First-principles data

We ran rev-vdW-DF2 on SnBi4S7 (P-3m1) and found that its CBM effective mass is 0.23 m₀. We ran HSE06 on orthorhombic KAsS3 (Immm, #71) (remark: doubtful) and found that its CBM effective mass is 1.16 m₀. When tetragonal ordered Sn0.1Ge0.3Si0.6 (I-4m2, #119) is calculated with r2SCAN, the CBM effective mass is 0.27 m₀. When monoclinic Cu2CdSiS2Se2 (C2, #5) (+0.75% shear, axes [100] and [010]) is calculated with PBEsol, the CBM effective mass is 0.11 m₀.